DFT results

Crystal & Symmetry & Case & Theory & Remark & Result \\
\hline
LaZr4Se8 & R-3m & S substituting for Se (3-fold site), 1 in 16 & r²SCAN & - & near-Fermi-level density of states (DOS, window half-width ≈ 0.4 eV) 0.417 states/eV per atom \\
Sc5Bi3S & P63/mcm, #193 & W_Bi, 16.7% W substitution & r²SCAN & - & near-Fermi-level density of states (DOS, window half-width ≈ 0.4 eV) 0.580 states/eV per atom \\
MgSn2HgTe4 & P2/m, #10 & neutral V_Hg, 32-site supercell & GGA-PBEsol & - & near-Fermi-level density of states (DOS, window half-width ≈ 0.4 eV) 0.291 states/eV per atom \\
Zr3Sb4 & I4/mmm, #139 & Si_Sb (next to 4 Sb and 6 Zr), 25% Si substitution & r²SCAN & - & near-Fermi-level density of states (DOS, window half-width ≈ 0.4 eV) 0.495 states/eV per atom \\
tantalum disilicide (TaSi2) & P3112, #151 & Al_Ta, substituted fraction x = 1/9 & LDA & doubtful: the average over energy may be far from the value at the Fermi level itself, and can even change the other way & near-Fermi-level density of states (DOS, window half-width ≈ 0.4 eV) 0.288 states/eV per atom \\
Mg5Ni & P-62m, #189 & Ca_Mg (next to 10 Mg and 2 Ni), substituted fraction x = 1/30 & LDA & - & near-Fermi-level density of states (DOS, window half-width ≈ 0.4 eV) 0.443 states/eV per atom \\
SnSi15 & P3m1, #156 & neutral V_Si (site 9 of 15), 64-site supercell & GGA-PBEsol & - & near-Fermi-level density of states (DOS, window half-width ≈ 0.4 eV) 0.118 states/eV per atom \\
L12 Pt3In & Pm-3m & - & r²SCAN & - & near-Fermi-level density of states (DOS, window half-width ≈ 0.4 eV) 0.658 states/eV per atom \\
Zr7C2N5 & P-1 & neutral Zr vacancy (next to 6 N), 28-atom cell & SCAN+rVV10 & - & near-Fermi-level density of states (DOS, window half-width ≈ 0.4 eV) 0.216 states/eV per atom \\
SrPt3Ga4 & P4/mmm, #123 & Ni_Pt (5-fold site), 16.7% Ni substitution & GGA-PBEsol & - & near-Fermi-level density of states (DOS, window half-width ≈ 0.4 eV) 0.463 states/eV per atom \\
Pt5Se9Te & Cm, #8 & - & r2SCAN+rVV10+SOC & - & near-Fermi-level density of states (DOS, window half-width ≈ 0.4 eV) 0.262 states/eV per atom \\
LaPtInGa2 & P4/nmm, #129 & neutral V_La, 30-site supercell & GGA-PBEsol & - & near-Fermi-level density of states (DOS, window half-width ≈ 0.4 eV) 0.495 states/eV per atom \\
UPtAu4 & F-43m & - & GGA-PBEsol & - & near-Fermi-level density of states (DOS, window half-width ≈ 0.4 eV) 1.700 states/eV per atom; spin polarisation of the electronic states near the Fermi level 67.83 %; largest local spin magnetic moment μ_spin 2.068 μ_B \\
Sc3Ir3Ge2Si & P31m, #157 & - & GGA-PBEsol & - & near-Fermi-level density of states (DOS, window half-width ≈ 0.4 eV) 0.336 states/eV per atom \\
Mg5PdAl & P4/mmm, #123 & - & LAK & - & near-Fermi-level density of states (DOS, window half-width ≈ 0.4 eV) 0.331 states/eV per atom \\
CaPt4Ga6 & P-6m2, #187 & Pd_Pt (10-fold site), substituted fraction x = 1/12 & GGA-PBEsol & - & near-Fermi-level density of states (DOS, window half-width ≈ 0.4 eV) 0.370 states/eV per atom \\
La6Bi2AsTe3 & P-1 & neutral La vacancy (next to 1 As, 2 Bi and 3 Te), 36-atom cell & r²SCAN & - & near-Fermi-level density of states (DOS, window half-width ≈ 0.4 eV) 0.392 states/eV per atom \\
MgScPd4Ga2 & P4/mmm, #123 & Ag_Pd, substituted fraction x = 1/16 & r2SCAN+rVV10 & - & near-Fermi-level density of states (DOS, window half-width ≈ 0.4 eV) 0.426 states/eV per atom \\
YAuSi & P63/mmc, #194 & Sn_Si, substituted fraction x = 1/8 & LDA & - & near-Fermi-level density of states (DOS, window half-width ≈ 0.4 eV) 0.482 states/eV per atom \\
ZrNbMn4 & P-3m1 & - & r2SCAN+rVV10 & - & near-Fermi-level density of states (DOS, window half-width ≈ 0.4 eV) 0.743 states/eV per atom; spin polarisation of the electronic states near the Fermi level -9.53 %; largest local spin magnetic moment μ_spin 3.432 μ_B \\
neptunium diboride (NpB2) & P6/mmm, #191 & neutral V_B, 24-site supercell & OFR2 & - & near-Fermi-level density of states (DOS, window half-width ≈ 0.4 eV) 0.931 states/eV per atom; total spin moment per cell 0.001 μ_B; largest local spin magnetic moment μ_spin 2.005 μ_B \\
Zr4Fe2As3 & Amm2 & - & HSE & - & near-Fermi-level density of states (DOS, window half-width ≈ 0.4 eV) 0.371 states/eV per atom; spin polarisation of the electronic states near the Fermi level 0.66 %; largest local spin magnetic moment μ_spin 2.900 μ_B \\
AuAg5Zn6 & Cmmm, #65 & - & r2SCAN+SOC & - & near-Fermi-level density of states (DOS, window half-width ≈ 0.4 eV) 0.233 states/eV per atom \\
V2WFe & Fm-3m & Nb substituting for V, 1 in 16 & rev-vdW-DF2 & - & near-Fermi-level density of states (DOS, window half-width ≈ 0.4 eV) 0.905 states/eV per atom \\